First-principles data

| crystal | symmetry | case | theory | remark | result |
|---|---|---|---|---|---|
| BaSi4O9 | P-6c2 | K on Ba's site | r²SCAN with HSE06 band edges | further charges may be stable | (0/-) acceptor level above the valence band 1.28 eV; (0/-) acceptor level below the conduction band 4.90 eV |
| 4H-silicon carbide | P6_3mc, No. 186 | Ru substitutional on C, Wyckoff position 2a (0, 0, 0.19) | HSE | - | (-/2-) double acceptor level above the valence band 2.92 eV; (-/2-) double acceptor level below the conduction band 0.23 eV |
| TlI-type tin(II) sulfide | - | Li substitutional on Sn | DD-RSH-CAM | By its imaginary polar vibration the perfect crystal would distort at 0 K, and these numbers are for the undistorted form | (0/-) acceptor level above the valence band 0.00 eV; (0/-) acceptor level below the conduction band 0.42 eV |
| Cu2HgGeSeS3 | Cm, No. 8 | Cu vacancy | HSE | - | (0/-) acceptor level above the valence band 0.04 eV; (0/-) acceptor level below the conduction band 0.90 eV |
| Cu2Ga2Te3S | C2, No. 5 | S vacancy | HSE | - | (0/-) acceptor level above the valence band 0.78 eV; (0/-) acceptor level below the conduction band 0.70 eV; (-/2-) double acceptor level above the valence band 1.03 eV; (-/2-) double acceptor level below the conduction band 0.45 eV |
| cubic yttria | Ia-3, No. 206 | Hf-N pair (Hf_Y–N_O) | r²SCAN | at or just beyond a band edge in HSE06 | (-/2-) double acceptor level above the valence band 5.12 eV |
| cubic indium(III) oxide | - | Ca substitutional on In | PBE0 | - | (0/-) acceptor level above the valence band 0.99 eV |
| fergusonite lanthanum niobate | C2/c, No. 15 | Cr substitutional on Nb | r²SCAN with HSE06 band edges | Its formation energy is below zero at every Fermi level, so either the crystal takes up this defect in bulk, or a competing phase that would limit it isn't listed | (+/0) donor level above the valence band 2.49 eV; (+/0) donor level below the conduction band 2.88 eV |
| TiFeIrAl | F-43m, No. 216 | Ge substitutional on Al | r²SCAN with HSE06 band edges | - | (+/0) donor level above the valence band 1.62 eV; (+/0) donor level below the conduction band 0.00 eV |
| LaZnPO | P4/nmm, No. 129 | Li substitutional on Zn | HSE | - | (0/-) acceptor level above the valence band 0.02 eV; (0/-) acceptor level below the conduction band 1.42 eV |
| double perovskite barium magnesium tungstate | - | H in an interstitial position | HSE | further charges may be stable | (+/0) donor level above the valence band 3.75 eV; (+/0) donor level below the conduction band 0.57 eV |
| BaCu2O2 | I4_1/amd, No. 141 | K substitutional on Ba | HSE | - | (0/-) acceptor level above the valence band 0.07 eV; (0/-) acceptor level below the conduction band 2.52 eV |
| ZnInPS | R3m, No. 160 | H in an interstitial position | r²SCAN with HSE06 band edges | - | (+/-) transition level above the valence band 1.09 eV; (+/-) transition level below the conduction band 0.60 eV |
| AgCuCdSiSe4 | I-4 | Cu vacancy | HSE | - | (0/-) acceptor level above the valence band 0.07 eV; (0/-) acceptor level below the conduction band 1.30 eV |
| BTO | C222_1, No. 20 | O self-interstitial | r²SCAN with HSE06 band edges | further charges may be stable | (0/2-) transition level above the valence band 2.27 eV; (0/2-) transition level below the conduction band 1.33 eV |
| monoclinic hafnia | P2_1/c, No. 14 | Ca-Ca pair (Ca_Hf–Ca_Hf) | PBE0 | the host may rearrange around Ca_Hf–Ca_Hf(-1); the host may rearrange around Ca_Hf–Ca_Hf(-2) | (-/2-) double acceptor level above the valence band 1.48 eV |
| HfZrO4 | Pc | Si on Hf's site next to Sr on Hf's site, an ordered alloy | HSE | the host may rearrange around Si_Hf–Sr_Hf(0) | (0/2-) transition level above the valence band 1.64 eV; (0/2-) transition level below the conduction band 3.95 eV |
| Ag2CdO4 | I4_1/a, No. 88 | O vacancy | HSE | - | (2+/+) double donor level above the valence band 0.30 eV; (2+/+) double donor level below the conduction band 1.85 eV; (+/0) donor level above the valence band 0.99 eV; (+/0) donor level below the conduction band 1.16 eV; (0/-) acceptor level above the valence band 1.75 eV; (0/-) acceptor level below the conduction band 0.40 eV |
| ordered Cd0.5Zn0.5S | P-4m2, No. 115 | H in an interstitial position | DD-RSH-CAM | - | (+/-) transition level above the valence band 2.55 eV; (+/-) transition level below the conduction band 0.60 eV |
| Sr2ZnP2 | Ibam | Sr vacancy | r²SCAN+rVV10 with HSE06 band edges | - | (2+/0) transition level above the valence band 0.17 eV; (2+/0) transition level below the conduction band 1.23 eV; (0/2-) transition level above the valence band 0.29 eV; (0/2-) transition level below the conduction band 1.11 eV |
| Bi2Se2S | Pnma | interstitial S | r²SCAN+rVV10 with HSE06 band edges | - | (2+/0) transition level above the valence band 0.54 eV; (2+/0) transition level below the conduction band 1.00 eV; (0/2-) transition level above the valence band 1.36 eV; (0/2-) transition level below the conduction band 0.18 eV |
| Zn4V2O9 | P2_1, No. 4 | vanadium self-interstitial | DD-RSH-CAM | further charges may be stable | (5+/4+) transition level above the valence band 0.38 eV; (5+/4+) transition level below the conduction band 5.27 eV; (4+/3+) transition level above the valence band 1.73 eV; (4+/3+) transition level below the conduction band 3.92 eV; (3+/2+) triple donor level above the valence band 2.02 eV; (3+/2+) triple donor level below the conduction band 3.63 eV |
| BaW2TeO9 | P2_1, No. 4 | Te vacancy | HSE | - | (+/0) donor level above the valence band 1.35 eV; (+/0) donor level below the conduction band 3.26 eV; (0/2-) transition level above the valence band 2.19 eV; (0/2-) transition level below the conduction band 2.42 eV; (2-/4-) transition level above the valence band 2.50 eV; (2-/4-) transition level below the conduction band 2.11 eV |
| LaBiCu2O2Se2 | P4mm, No. 99 | H in an interstitial position | r²SCAN with HSE06 band edges | - | (+/0) donor level above the valence band 1.01 eV; (+/0) donor level below the conduction band 0.00 eV |